PbI2 on WSi2N4 was studied in HSE06 with a spin-orbit shift, where its calculated bandgap of WSi<sub>2</sub>N<sub>4</sub> equals 2.730 eV and its calculated bandgap of PbI<sub>2</sub> equals 2.450 eV. Within HSE06 with a spin-orbit shift, BiITe on WSeS is found to have a calculated bandgap of WSeS of 1.904 eV and a calculated bandgap of BiITe of 0.974 eV.